| crystal | symmetry | system | theory | remark | result |
|---|---|---|---|---|---|
| TlLaGeSe₄ | #61 | La-on-Tl antisite | r2SCAN+rVV10 with HSE06 band edges | further charges may be stable | (2+/0) CTL above the VBM 1.27 eV; (2+/0) CTL below the CBM 0.72 eV |
| GaN (gallium nitride) | - | P substituting for N paired with the H interstitial | hybrid DFT (HSE06) | - | metastable (0/−) CTL above the VBM 2.09 eV; metastable (0/−) CTL below the CBM 1.11 eV |